Simulation summary

HSE06 hybrid DFT gives lanthanum indium bromide (LaIn2Br5) [Pnma, #62] a theoretical band gap of 3.01 eV. GW (G0W0 from HSE06) gives Rb2Pb2S3 [I213] a theoretical band gap of 2.83 eV.